First-principles data

When CaMn2PAs (space group P3m1) (at 4 GPa) is calculated with PBEsol, the volume is 17.2 Å³ per atom.

When ordered PbZr₀.₅Ti₀.₅O₃ (space group P4/mmm, no. 123) is calculated with PBE, the computed smallest direct gap is 1.680 eV.

We ran PBE+D3(BJ) on ordered In₀.₅Ga₀.₅S₀.₂₅Se₀.₇₅ (space group P3m1, no. 156) (biaxially strained by +1.5% in the (0001) plane) and found that its energy relative to the unstrained cell is 3.010 meV/atom and its mean in-plane stress, positive in tension is 1.259 GPa.

We ran EAM (force field) on Ni₈PdPtFe₂ (space group Pm, no. 6) (ε_[001] = -1.5%, uniaxial) and found that its volume is 11.5 Å³ per atom.